{"compound": "TiAg", "space_group": "Pmma", "system": "-2.4% isotropic strain within the (010) plane", "method": "r2SCAN meta-GGA", "remark": "doubtful", "strain energy [meV per atom]": 9.600}
{"compound": "WOCl4", "space_group": "I4", "system": "+1% (001) biaxial strain, out-of-plane dimension fixed", "method": "r2SCAN+rVV10", "strain energy [meV per atom]": 0.380, "mean biaxial stress (tension positive) [GPa]": 0.253}
{"compound": "Y2Ge2O7", "space_group": "C2/m", "system": "+2% isotropic strain within the (001) plane", "method": "PBEsol+SOC", "strain energy [meV per atom]": 5.904, "mean biaxial stress (tension positive) [GPa]": 3.336}
{"compound": "In4NPAs2", "space_group": "R3m", "system": "uniaxial strain ∥ [1-100]: +2%, transverse dimensions constant", "method": "GFN1-xTB (tight binding)", "strain energy [meV per atom]": 2.425, "uniaxial stress (tension positive) [GPa]": 1.588}
{"compound": "Ga2Al3P3As2", "space_group": "R3m", "system": "+0.5% isotropic strain within the (0001) plane", "method": "GGA-PBEsol", "strain energy [meV per atom]": 0.584, "mean biaxial stress (tension positive) [GPa]": 0.873}
{"compound": "LaLu3O6", "space_group": "Pmn21", "system": "-1% isotropic strain within the (100) plane", "method": "r2SCAN meta-GGA", "strain energy [meV per atom]": 2.308, "mean biaxial stress (tension positive) [GPa]": -2.881}
{"compound": "Ga2SiTe", "space_group": "I-42d", "system": "-1% uniaxial strain along [001]", "method": "GGA-PBEsol", "strain energy [meV per atom]": 0.502, "uniaxial stress (tension positive) [GPa]": -0.624}
{"compound": "CsAuMgTe2", "space_group": "Cmme", "system": "+3% (010) biaxial strain, out-of-plane dimension fixed", "method": "GGA-PBEsol", "strain energy [meV per atom]": 6.608, "mean biaxial stress (tension positive) [GPa]": 0.951}